DFT results

Calculations on the reaction Hf(MeCp)2Me(OMe) → C14H19HfO* + H* (by C-H scission; Hf(MeCp)2Me(OMe) = methoxo(methyl)bis(methylcyclopentadienyl)hafnium) at a full inhibitor layer of butanethiol (bound by BuSH → C4H9S* + ½ H2; 6.1 per nm²) on W (110), bare (cell footprint 1.48 nm², gas pressure set to 10 Pa) with transition-state theory on r2SCAN+rVV10 (remark: not checked against measurements; from a constrained structure, not a true saddle; with estimated vibrations) yield an activation energy for reaction out of the adsorbed state from the Arrhenius equation at 250 °C of 7.12 eV, a log10 A (s⁻¹), reaction from the adsorbed state, 250 °C of 10.7, a common logarithm of the forward reaction rate coefficient (per second, from the adsorbed state) at 250 °C of -57.9 and a log10 of the probability of reaction per gas-surface collision at 250 °C of -72.3. With transition-state theory on rev-vdW-DF2//r2SCAN+rVV10, we obtain for triisobutylaluminium adsorbed on a full inhibitor layer of butanethiol (bound by BuSH → C4H9S* + ½ H2; 5.7 per nm²) on Ru (0001), bare (cell footprint 1.57 nm², gas pressure set to 10 Pa) (remark: not checked against measurements; with estimated vibrations) a log₁₀ of the equilibrium fractional surface coverage of the undissociated molecule at 250 °C, reactions excluded of -10.4. With transition-state theory on r2SCAN+rVV10, we obtain for dicarbonyl(cyclopentadienyl)(ethyl)ruthenium adsorbed on a full inhibitor layer of bis(dimethylamino)dimethylsilane (bound by SiMe2(NMe2)2 → SiC4H12N* + C2H6N*; 1.1 per nm²), less one molecule per cell, on bare TiN(100) (1.78 nm² cell) (remark: not checked against measurements; with estimated vibrations) an Arrhenius activation energy of molecular desorption at 250 °C of 1.12 eV, a log10 of the pre-exponential for desorption of the adsorbed molecule without reaction, in s⁻¹, at 250 °C of 19.0, a log10 k_des (k_des in s⁻¹) for desorption of the intact molecule at 150 °C of 5.7, a log10 k_des (k_des in s⁻¹) for desorption of the intact molecule at 250 °C of 8.3 and a log10 k_des (k_des in s⁻¹) for desorption of the intact molecule at 350 °C of 10.0. With transition-state theory on optB88-vdW//r2SCAN+rVV10, we obtain for the reaction Mo(CO)6 → Mo(CO)5* + CO on bare amorphous HfO2 surface (cell footprint 1.19 nm², gas pressure set to 10 Pa) (remark: r2SCAN+rVV10 missed its lab check on sticking probabilities; one patch of a glass that a learned potential made) an activation energy for reaction out of the adsorbed state from the Arrhenius equation at 250 °C of 0.88 eV, a common logarithm of the forward reaction rate coefficient (per second, from the adsorbed state) at 250 °C of 4.1, a lg(k_rev/s⁻¹), T = 250 °C of 6.4 and a log10 of the probability of reaction per gas-surface collision at 250 °C of -4.1.